Calculated properties

the reaction CH3CH2CH2CH3* → CH3CH2CH2CH2* + H* on Al-terminated RuAl(100) by harmonic transition-state theory on RPBE//rev-vdW-DF2 → log10 of the backward rate constant in site⁻¹ s⁻¹ at 300 °C and unit coverages -0.2, log10 of the reaction probability per gas-surface collision at 300 °C -19.3
a single Ti adatom on bare α-Al2O3(0001), unreacted with the surface by HSE06+D3(BJ)//r2SCAN+rVV10 (remark: the same calculation in r2SCAN+rVV10 missed its lab check) → atomic binding energy to the surface, referenced to the atom in vacuum (positive if bound) 3.37 eV
antimony–tellurium neutral-atom pair in isolation, lowest state found, referenced to the free atoms by scalar-relativistic ωB97M-V (remark: not checked against measurements) → interaction potential at an internuclear distance of 1.4 Å 58.56 eV, interaction potential at an internuclear distance of 1.5 Å 39.25 eV, interaction potential at an internuclear distance of 1.6 Å 25.89 eV, interaction potential at an internuclear distance of 1.8 Å 9.948 eV, interaction potential at an internuclear distance of 2 Å 2.248 eV, interaction potential at an internuclear distance of 2.2 Å -1.150 eV
β-Ga2O3 in C2/m, #12, substitutional P impurity at the O site, q = +2, S = 1/2, 3-fold coordinated O site with a mean Ga–O distance of 1.91 Å, approximate C1 symmetry by r2SCAN on HSE06 geometries (remark: this charge is never the stable one) → total gallium spin population 0.08 electrons, total oxygen spin population 0.34 electrons, total phosphorus spin population 0.57 electrons
chromium–molybdenum neutral-atom pair in isolation, lowest state found, referenced to the free atoms by scalar-relativistic LDA (remark: not checked against measurements) → interaction potential at an internuclear distance of 0.25 Å 10297.0 eV, interaction potential at an internuclear distance of 0.3 Å 6800.6 eV, interaction potential at an internuclear distance of 0.35 Å 4528.7 eV, interaction potential at an internuclear distance of 0.4 Å 3148.1 eV, interaction potential at an internuclear distance of 0.45 Å 2258.7 eV, interaction potential at an internuclear distance of 0.5 Å 1652.4 eV
a-Si3N4 with 4.3 NH2 sites and 4.3 NH sites per nm² of surface, C atom (bonded to 3 H and C) of intact adsorbed MeCHO, adsorbed at an areal density of 0.86/nm² by HSE06 ΔSCF on r2SCAN+rVV10 geometries (remark: its lab check passed, but had no case like this; one small patch, and a learned potential made the glass; the surface is metastable, as it has a lower form; at best metastable, as a reacted form is lower) → C 1s binding energy (referenced to the vacuum level of the adsorbate-free surface, calibrated to one measured line) 289.23 eV
(CH3)3CNH2 adsorbed on Mo(111) by optB88-vdW//rev-vdW-DF2 (remark: the same calculation in rev-vdW-DF2 missed its lab check on binding energies) → ΔG_ads (harmonic approximation, 200 °C, 10 Pa) -0.17 eV, ΔG_ads (harmonic approximation, 300 °C, 10 Pa) 0.08 eV, ΔG_ads (harmonic approximation, 400 °C, 10 Pa) 0.33 eV
gas-phase abstraction Pt(acac)2 + H → Pt(CH3C(O)CHC(CH2)O)(acac) + H2, acac: acetylacetonate by PW6B95-D3(BJ)//ωB97X-D3(BJ) (remark: the same calculation in ωB97M-V missed its lab check on activation energies) → enthalpy of the doublet transition state relative to the separated reactants at 298 K 19.0 kJ/mol
alpha-quartz GeO2, interstitial C, in the lowest-energy configuration along its migration path by PBEsol (remark: a rival form or path lies close; not checked against measurements) → lowest principal value of the force dipole tensor at defect charge q = 0 (positive when it dilates the crystal) 0.7 eV, median of the three elastic dipole tensor eigenvalues for the defect with charge 0 (positive when the crystal tends to expand) 5.1 eV, largest eigenvalue of the defect force-dipole tensor at charge 0 (positive when the defect expands the lattice) 7.0 eV
the aqueous cleavage of the Si-N bond of Si(NH2)3-NHSiH3 (a cluster model of silicon nitride) by OH⁻, 3 further explicit waters, etchant at 1 mol/L, associative path by PBE0-D3(BJ)/SMD//B3LYP-D4 (remark: this method missed its lab check; ωB97M-V's Si-N barriers are far below those from measured etch rates) → largest free energy barrier at 25 °C measured from the reactants or any preceding minimum 67.7 kJ/mol, log10 of the per-bond transition state theory rate in s⁻¹ at 25 °C in 1 M etchant 0.9
polar orthorhombic (Pca21) Hf0.5Zr0.5O2 with Dy on 6.25% of the cation sites and compensating vacancies on 1.56% of the O sites, stress-free, one quasi-random Hf15Zr15Dy2O63 cell, single domain, axis 1 the long one and 3 along the polarization as counted from fluorite by r2SCAN+rVV10 (remark: not checked against measurements) → stiffness matrix element C44 87 GPa, stiffness matrix element C55 82 GPa, stiffness matrix element C66 118 GPa
an isolated pair of neutral Be and Cs atoms, lowest electronic state found, positive if the Cs end is positive by scalar-relativistic r2SCAN → net electric dipole at a pair distance of 2.6 Å 7.70 D, net electric dipole at a pair distance of 2.8 Å 8.22 D, net electric dipole at a pair distance of 3 Å 8.84 D, net electric dipole at a pair distance of 3.25 Å 4.00 D
vacuum-separated HfO2 (111) slab containing 5 cation layers and constructed from the monoclinic structure (space group P21/c), 1 O replaced by 2 F apiece on each surface per 49 Å² cell by one-shot HSE06 on r2SCAN+rVV10 orbitals and geometries (remark: this method missed its lab check; the k-mesh can miss a band edge) → IP (bulk VBM, average of both sides) 8.77 eV
gaseous SiF2(Me-amd), name: (N,N'-dimethylacetamidinato)difluorosilicon by ωB97M-V//ωB97X-D3(BJ) (remark: not checked against measurements) → AEA (anion rearranges) 1.79 eV
cubic Sc2O3 in Ia-3, #206, substitutional Y impurity at the Sc site, substitutional on Wyckoff letter d (multiplicity 24), surrounded by 6 oxygen atoms averaging 2.12 Å away by DD-RSH-CAM (remark: this charge state isn't settled) → distance between Y and its nearest neighbor O in the +2 charge state 2.15 Å, displacement of Y from the lattice site in charge state +2 0.17 Å, distance between Y and its nearest neighbor O in the +1 charge state 2.16 Å, displacement of Y from the lattice site in charge state +1 0.02 Å, distance between Y and its nearest neighbor O in the 0 charge state 2.18 Å, displacement of Y from the lattice site in charge state 0 0.03 Å
gas-phase reaction InEt2(hmds) + HF → InEtF(hmds) + C2H6, hmds: bis(trimethylsilyl)amido by CCSD(T)//PBE0-D3(BJ) (remark: not checked against measurements) → ΔH_298K for the reaction -99.3 kJ/mol
gas-phase ion-pair process e⁻ + SiF(NH2) → SiF⁺ + NH2⁻ + e⁻ by B2GP-PLYP-D3(BJ)//ωB97X-D3(BJ) (remark: not checked against measurements) → thermodynamic energy threshold E_thr at 0 K 11.27 eV
amorphous SiOCN containing 11 atomic percent hydrogen (modeled as Si40O40N18C10H14), reaction Si-N + NH3 → Si-NH2 + H-N of one molecule with one Si-N bond, 3-bond average, typical sites by rev-vdW-DF2 on r2SCAN+rVV10 geometries (remark: the same calculation in r2SCAN+rVV10 missed its lab check on reaction energies; the glass is a bond-switching model; at some sites the attacked bond doesn't fully break) → energy of reaction from the separated gas molecule and glass, negative when energetically favored 1.50 eV
perovskite cell of 8 SrZrO3 units with 6 of its strontium atoms replaced by barium, 1 SQS cell, stress = 0 by PBEsol (remark: not checked against measurements) → formation energy relative to 0.25 perovskite SrZrO3 + 0.75 perovskite BaZrO3 39.2 meV per formula unit
reaction PtSi(s) + Pt(CH3)3Cp(g) → Pt2Si(s) + 9/2 C(s) + 7/2 CH4(g) by RPBE//rev-vdW-DF2 (remark: this method missed its lab check, putting depositions too far uphill) → reaction energy (electronic) -5.15 eV, ΔG at 200 °C with each gas at 1 bar -6.45 eV, ΔG at 300 °C with each gas at 1 bar -6.69 eV, ΔG at 400 °C with each gas at 1 bar -6.92 eV
bare CoSi2(111), ending in a Si-Co-Si trilayer, C atom (bonded to 2 H, N and C; one of 2 alike) of intact adsorbed SiH3(NEt2), coverage 0.91 per nm² by PBEsol ΔSCF on r2SCAN+rVV10 geometries (remark: not checked against measurements; at best metastable, as a reacted form is lower) → core-level C 1s binding-energy shift (relative to C bonded to 2 H, N and C in gaseous SiH3(NEt2), after adding the adsorbate-free surface's work function) -0.52 eV
gaseous BH3(NH3), name: amminetrihydridoboron by ωB97M-V without VV10//ωB97X-D3(BJ) (remark: not checked against measurements) → mean static electronic polarizability volume α′ 4.76 Å³
Cl on O's site in amorphous In-Ga-Zn oxide (In:Ga:Zn = 5:1:6), at an O site originally bonded to Ga at 1.82 Å, In at 2.13 Å, In at 2.19 Å by HSE06 (remark: a learned potential made the glass; not checked against measurements; one site in one model; in a larger cell the conduction band may take its electrons) → transition level ε(+/-) measured down from the CBM -1.51 eV
GaN, substitutional P impurity at the N site, charge +1, spin 1/2, about C1 symmetry, nucleus: P with 4 Ga at 2.23 to 2.29 Å, part of the defect and with the most spin by PBEsol on HSE06 geometries (remark: the isotropic part lacks core polarization; in a test radical the isotropic part was over 25% off the all-electron value) → ³¹P isotropic hyperfine interaction a_iso 39.3 MHz, ³¹P dipolar HFC A_dip (A∥ = A_iso + 2A_dip) 84.5 MHz